LDA+U run on MnNi₃F₈ [P2/m], -1.6% equibiaxial strain in (001) finished: largest spin moment on one atom = 4.620 μB
LDA run on layered alpha-LiAlO₂, (112̄0) plane strained biaxially by +1%, remaining dimensions unchanged finished: energy relative to the unstrained cell = 1.570 meV/atom, mean in-plane stress, positive in tension = 3.761 GPa